Computed values

Crystal; Space group; Case; Functional; Remark; Result; lab value
B3N2P; P3m1; neutral B monovacancy (VB) (next to 3 N), supercell size: 24 atoms; r²SCAN+rVV10; -; N(E) within ~0.4 eV of EF 0.194 states/eV per atom; -
rock-salt CdO; -; (001) surface, film 18.8 angstroms in thickness; optB86b-vdW; doubtful: it includes the strain energy of another functional's geometry; E_surf 0.82 J m-2; CdO (Fm-3m): mean surface energy = 0.5 J/m² (rough surface enthalpy from heat of dissolution of powder, heat of solution calorimetry)
Au2S3; Fdd2; (010) surface, 7.1 Å film; PBE+D4; doubtful: it includes the strain energy of another functional's geometry; E_surf 0.72 J m-2; -
ZrPtSi; Pnma; neutral Si monovacancy (VSi), supercell size: 24 atoms; r²SCAN+rVV10; -; computed highest occupied to lowest unoccupied eigenvalue gap 0.000 eV; -